formula & symmetry & functional & mean electron mass [m_e] \\
\hline
Mg3Se2S & Cmc2_1 & GLLB-SC & 0.26 \\